Simulation summary

WC gives SrPt3Ga4 (P4/mmm) a density of states within about 0.2 eV of the Fermi level of 0.450 states/eV per atom.
GGA-PBEsol predicts that SrWO4 (P2/c) (remark: doubtful) has an energy relative to the I41/a structure of 45.82 meV/atom.
HISS predicts that MgScSi2 (P4/mmm) has a computed band gap of 0.00 eV.
SOGGA11 predicts that V6SnSb (Pm-3) has a density of states within about 0.2 eV of the Fermi level of 1.217 states/eV per atom.
AM05 predicts that LaAgSeS (P3m1) has a computed smallest direct gap of 1.767 eV.
r2SCAN+D4 gives SrAgGa3 (Fmm2) a density of states within about 0.4 eV of the Fermi level of 0.334 states/eV per atom.
PET-OMat-S (machine-learned potential) gives Si3Ge5 (Amm2) a volume of 22.4 Å³/atom.
vdW-DF-cx predicts that CaSiF6 (Fm-3m) has a volume of 15.6 Å³/atom.
SCAN+rVV10 predicts that HfIn3N4 (Pm-3m) has a volume of 12.6 Å³/atom.
r2SCAN+D3(BJ) predicts that AlSe (P6_3/mmc) has an energy of formation of -0.41 eV/atom.
TASK predicts that CsNa2Sc3Se6 (Cm) has a computed smallest direct gap of 2.873 eV.
HSE gives CsIF (I4/mmm) a volume of 35.2 Å³/atom.
GGA-PBEsol gives GaNbO4 (I-4) a static permittivity of 4.3.
HSE gives Ag3InGa2O6 (C2/m) a highest zone-centre vibration of the computed cell of 657.3 cm⁻¹ and an energy of mixing from AgInO2 and AgGaO2 in the R-3m structure of 15.10 meV/atom.
HISS gives Mg2VO4 (C2/m) (remark: doubtful) a mean electron mass of 4.72 m_e.
GGA-PBEsol gives Ag2Zn (I4/mmm) ((100) plane strained biaxially by +1.2%) a density of states within about 0.2 eV of the Fermi level of 0.282 states/eV per atom and a mean Fermi velocity of 11.48 10⁵ m/s.